Calculated properties

Crystal	Theory	Work of separation [J/m²]	Shortest distance across [Å]	Interface dipole [eV]
F-43m InAs(111)A on R-3m KErTe2(0001), fit 2	r²SCAN+rVV10	0.535	3.09	2.76